With r²SCAN, we obtain for substitutional Ge on the As site (site 2 of 3) in As3Ga4N (Cm, no. 8) (Ge doping level: 16.7%) a DOS near E_F (about ±0.4 eV) of 0.147 states/eV per atom.

With GGA-PBEsol, we obtain for AuPZr4 (P4/mcc, no. 124) a DOS near E_F (about ±0.4 eV) of 0.812 states/eV per atom, a polycrystalline shear modulus in the Voigt-Reuss-Hill approximation of 62.56 GPa, a VRH-averaged elastic modulus E of 163.3 GPa, a C11 of 213.3 GPa, a C12 of 114.7 GPa and a C13 of 101.6 GPa.

Calculations on substitutional Ga on the Ge site (site 2 of 4) in CGe3 (P-4m2, no. 115) (Ga doping level: 16.7%) with GFN1-xTB (tight binding) yield a DOS near E_F (about ±0.4 eV) of 0.167 states/eV per atom.

Calculations on CoFe3 (R-3m, no. 166) with r²SCAN yield a DOS near E_F (about ±0.4 eV) of 0.408 states/eV per atom, a spin polarization around the Fermi energy of -35.39 % and a max. atomic spin moment m_s of 2.658 μB.